Simulation summary

amorphous InGaZnO4 of low density (5.53 g/cm³), Zn atom (bonded to 4 O; 2.59 Å from the defect) at interstitial H (charge +1; as a hydroxyl; nearest metals In at 2.5 Å, Zn at 2.6 Å, Zn at 2.8 Å, Ga at 2.9 Å and Zn at 3.2 Å) by LAK on r2SCAN geometries (remark: such values missed their lab check; a learned potential made the glass) => ⁶⁷Zn quadrupole coupling constant (C_Q) 25.9 MHz